Pt4SiGe3 [Pm] by GGA-PBE (remark: doubtful: it includes the strain energy of another functional's geometry) => energy of mixing from PtSi and PtGe in the Pnma structure 4.415 meV/atom